Computed values

near-interface Si dangling bond with three C back-bonds at nitrided SiO$_{2}$ on polar-face 4H-SiC, 0.7 Å into the 4H-SiC from interface 1, the Si face, (0001), of 4H-SiC against nitrided SiO2 by HSE06 (remark: one site in one model; this method failed its lab check) => thermodynamic charge-state transition energy (0/-1) measured from the valence band top of amorphous SiO$_{2}$ 5.39 eV, E$_{C}$ − E$_{t}$ (0/-1, a-SiO$_{2}$) 2.09 eV